Simulation summary

At the PBE+D3 level, the (0001) surface of beta-Ge3N4 (P63/m) (7.8 Å film) (remark: doubtful: it includes the strain energy of another functional's geometry) shows a γ_surf of 2.08 J m⁻².

According to SevenNet-0 (machine-learned potential), a Sc3CoC4(100) slab (Immm, orthorhombic) (thickness t = 3.4 Å) has a γ_surf of 1.53 J m⁻².

According to PET-OMat-S+D3(BJ) (machine-learned potential), the (110) surface of In4Se3 (Pnnm) (9.3 Å film) has a γ_surf of 0.49 J m⁻².

According to PET-OMAD-S (machine-learned potential), an YSc2InN4(100) slab (I4/mmm, tetragonal) (thickness t = 11.6 Å) has a γ_surf of 1.02 J m⁻².

According to PBEsol, the (110) surface of MnTe (manganese telluride) (Fm-3m, cubic) (thickness t = 9.9 Å) (remark: not the ground state) has a γ_surf of 0.64 J m⁻².

At the PET-OMat-S (machine-learned potential) level, an ordered CdSe0.5Te0.5(11-20) slab (P3m1, trigonal) (thickness t = 6.7 Å) shows a γ_surf of 0.19 J m⁻².

According to rVV10, an alpha-LiFeO2-type lithium indium oxide(110) slab (thickness t = 9.2 Å) (remark: doubtful: it includes the strain energy of another functional's geometry) has a γ_surf of 1.61 J m⁻².

At the PET-MAD-S 1.6 (machine-learned potential) level, the (110) surface of CsCl-type LaZn (Pm-3m) (13.3 Å film) shows a γ_surf of 0.83 J m⁻².